{"compound": "α-cristobalite SiO2(101) with 4.9 NH2 per nm²", "system": "Mo(CO)6 adsorbed, 1.63 nm² cell", "method": "r2SCAN+rVV10", "remark": "the slab has a lower form; the surface is metastable, as it has a lower form", "shift in the slab cell's dipole moment caused by adsorption (positive end towards vacuum counted as positive) [e Å]": -0.38, "ZPE correction to the adsorption energy [eV]": 0.01, "harmonic-limit adsorption entropy at 250 °C, 1 bar [J/(mol K)]": -167}
{"compound": "aminated m-HfO2(001) with 3.8 bridging NH2/nm² and 3.8 bridging OH/nm²", "system": "reaction N-H* + Hf(NMe2)4 → N-Hf(NMe2)3* + HNMe2 (Hf(NMe2)4 = tetrakis(dimethylamido)hafnium), cell footprint 1.06 nm², gas pressure set to 10 Pa", "method": "transition-state theory on HSE06-D3(BJ)//r2SCAN+rVV10", "remark": "r2SCAN+rVV10 missed its lab check on sticking probabilities; crowded by its periodic images; the slab has a lower form; with estimated vibrations", "log10(r_net / s⁻¹) per site at 150 °C, competing reactions neglected": 4.1, "log10(r_net / s⁻¹) per site at 250 °C, competing reactions neglected": 3.6, "log10(r_net / s⁻¹) per site at 350 °C, competing reactions neglected": 2.2, "log10(r_net / s⁻¹) per site at 450 °C, competing reactions neglected": 1.1}
{"compound": "bare W(110)", "system": "reaction [C6H5N]H* + AlMe2(OiPr) → [C6H5N]AlMe(OiPr)* + CH4 (AlMe2(OiPr) = isopropoxodimethylaluminium) at a full inhibitor layer of aniline (bound by aniline → C6H6N* + ½ H2; 2.7 per nm²), 1.48 nm² cell", "method": "r2SCAN+rVV10", "d(H–C) of the reacting pair at the TS [Å]": 1.46, "d(Al–N) of the reacting pair at the TS [Å]": 1.90, "d(N–H) of the reacting pair at the TS [Å]": 1.36, "d(Al–C) of the reacting pair at the TS [Å]": 2.17}
{"compound": "Cu(111) (clean surface)", "system": "reaction [C2H3O2]* + Ru(chd)(CO)3 → [C2H3O2]Ru(chd)(CO)2* + CO (Ru(chd)(CO)3 = tricarbonyl(1,3-cyclohexadiene)ruthenium) at a full inhibitor layer of acetic acid (bound by AcOH → C2H3O2* + ½ H2; 6.7 per nm²), cell footprint 1.48 nm²", "method": "r2SCAN+rVV10", "remark": "an unconfirmed saddle", "d(Ru–O) of the reacting pair at the TS [Å]": 2.82, "d(Ru–C) of the reacting pair at the TS [Å]": 2.90}
{"compound": "Ru(0001) (clean surface)", "system": "H2O adsorbed on a full inhibitor layer of 1,3-dimethylimidazol-2-ylidene (bound by IMe → C5H7N2* + ½ H2; 3.8 per nm²), cell footprint 1.57 nm²", "method": "r2SCAN+rVV10", "remark": "this method missed its lab check on layers' densities and losses", "ΔE_ads for the molecularly adsorbed state (negative = stable) [eV]": -0.53}
{"compound": "TiN (100), bare", "system": "reaction [C11H19O2]* + Ru(EtCp)2 → EtCp* + [C11H19O2]Ru(EtCp)* (Ru(EtCp)2 = bis(ethylcyclopentadienyl)ruthenium) at a full inhibitor layer of 2,2,6,6-tetramethyl-3,5-heptanedione (enol) (bound by Hthd → C11H19O2* + ½ H2; 1.7 per nm²), less one molecule per cell,, cell footprint 1.78 nm², gas pressure set to 10 Pa", "method": "transition-state theory on optB88-vdW//r2SCAN+rVV10", "remark": "not checked against measurements; from a constrained structure, not a true saddle; its electronic state is in doubt; with estimated vibrations", "decadic logarithm of the rate coefficient in s⁻¹ for reaction out of the adsorbed state at 250 °C": -39.3}